Simulation summary

YHfC4 (Pmmm)
functional: PBE
average DOS within approximately ±0.2 eV of the Fermi level: 0.207 states/eV per atom

NbMoN2 (Pmm2), -2.4% biaxial strain in the (001) plane
functional: optB88-vdW
average DOS within approximately ±0.2 eV of the Fermi level: 0.400 states/eV per atom
strain energy: 30.06 meV/atom
average of the two in-plane principal stresses (tension taken as positive): -19.19 GPa

CaOsO2Se (P4/mmm), under 12 GPa
functional: LDA
remark: doubtful
average DOS within approximately ±0.2 eV of the Fermi level: 0.395 states/eV per atom

TaWCr2P4 (Amm2), +4.5% shear strain between [100] and [010]
functional: r2SCAN
average DOS within approximately ±0.2 eV of the Fermi level: 0.388 states/eV per atom
strain energy: 16.12 meV/atom
shear stress component: 8.339 GPa